amorphous InGaZnO4 with a low mass density of 4.75 g cm⁻³, O atom (bonded to 2 In and 1 Zn at 1.88 to 2.10 Å), pristine, quenched model 4; HSE06 on r2SCAN geometries (remark: such values missed their lab check; a learned potential made the glass); ¹⁷O NMR quadrupolar coupling parameter C_Q: 5.62 MHz